Computed values

Compound & Case & Method & Remark & Result \\
\hline
elementary step Mo(C$_6$H$_6$)(NH$_3$)* → Mo(C$_6$H$_6$)* + NH$_3$* on the Mo/N termination of β-Mo$_2$N(001) & - & optB88-vdW//rev-vdW-DF2 & this method puts whole depositions too far uphill; close to its periodic image, so may depend on the cell's size; the program warned about an electronic state & reaction energy (each species adsorbed separately) -0.12 eV \\
silicon (100) surface, 2×1 dimer reconstruction, with one hydrogen atom on each dimer atom & reaction EtOH → OEt* + H* (by O-H scission, opening one of the surface's Si-Si bonds; EtOH = ethanol), slab cell with a surface area of 1.18 nm² & rev-vdW-DF2//r2SCAN+rVV10 & not checked against measurements & reaction energy (from the separated reactants to the adsorbed products) -0.88 eV \\
amorphous SiO2 with 4.1 OH per nm² & reaction O-H* + Si(nBu)(OH)3 → O-Si(nBu)(OH)2* + H2O (Si(nBu)(OH)3 = butyltrihydroxysilane), 1.45 nm² cell & r2SCAN+rVV10 & not checked against measurements; one patch of a glass that a learned potential made; the slab has a lower form & reaction energy (from the separated reactants to the adsorbed products) -1.51 eV; reaction energy (from the separated reactants to the separated products) -0.87 eV; reaction energy (from the separated reactants to the separated products, with the surface annealed) -1.05 eV; desorption energy of the gaseous product 0.64 eV \\
reaction TiCl4* + Si* → TiCl3* + SiCl* on Si/Ti-terminated C54-TiSi2(131) (axes a < b < c) & - & r2SCAN+rVV10//rev-vdW-DF2 & this method puts whole depositions too far uphill & reaction energy (each species adsorbed separately) -0.09 eV \\